Simulation summary

LDA predicts that Sc,F-codoped monoclinic HfO2 (P21/c) with Sc on 12.5% of cation sites and F on 6.25% of anion sites (fully relaxed, single Hf28Sc4O60F4 SQS) (remark: not checked against measurements) has a total energy difference with respect to the polar Pca2_1 polymorph of -48.5 meV per formula unit.
HSE06 predicts that interstitial Co diffusion in α-gallium mononitride (path: the lowest for long-range travel within one plane, charge +2) (remark: the supercell may bias an open shell's anisotropy; not checked against measurements) has a rate of change of the diffusion barrier with equibiaxial tensile strain in the (001) plane of -22 meV/%, a (∂E_m/∂ε)_min over orientations, uniaxial stress along [100], tension positive of -31 meV/% and a highest change in migration barrier per unit tensile strain over all orientations, uniaxial stress along [100] of 40 meV/%.
r2SCAN predicts that a free-standing 0.45 nm diameter [100] nanowire of Cu in Fm-3m (5 atoms per repeat) has a N_broken/N_bulk for bonds no longer than 3.03 Å in the ideal cut of 57 % and a share of atoms with fewer nearest neighbours than in the bulk (ideal cut) of 100 %.
r2SCAN+rVV10 gives the reaction NH3(g) + CH3* → NH2* + CH4(g) (exchange with a surface group; the molecule's H atom bonds to the surface group's C atom, and the rest of the molecule stays on the surface) at a surface Ga atom on otherwise H-passivated GaN(0001) slab in which one Sc replaces the nearest like top-layer atom not bonded to the reactive site (H coverage of 3/4 monolayer, adjacent Ga-H group, surface supercell of 1.05 nm²) (remark: the surface rearranged as it relaxed) a zero-point vibrational contribution to the activation energy out of the adsorbed precursor state of -0.16 eV, a ZPE contribution to the saddle-point energy relative to the separated reactants of -0.01 eV, a zero-point vibrational energy (ZPVE) correction to the adsorption energy of the reactant before it reacts of 0.15 eV and a ZPE correction to the reaction energy, separated reactants → separated products of 0.06 eV.